Simulation summary

With r2SCAN meta-GGA, we obtain for Li₅TcO₅ (space group #12) an electron DOS mass mde of 2.5 mₑ, a 300 K effective density of conduction-band states NC of 1e+20 cm⁻³, an energy of the next same-spin conduction band above the lowest conduction band of 0.80 eV, a hole effective mass of 4.7 mₑ, a hole density-of-states effective mass of 9.9 mₑ and a VB effective density of states at 300 K of 7.9e+20 cm⁻³.
Calculations on W₃Cr₃B₄ (space group #38) with r2SCAN meta-GGA yield a V/N of 10 Å³ per atom.
Calculations on BaPb₂SnBr₈ (space group #10) with r2SCAN+rVV10 yield a splitting of the top two valence bands of 0.91 eV.
Calculations on La₁₂Ni₆Zn (space group #204) with r2SCAN meta-GGA yield an interband contribution to ε2 at 3 eV of 12 and an interband contribution to ε2 at 5 eV of 6.0.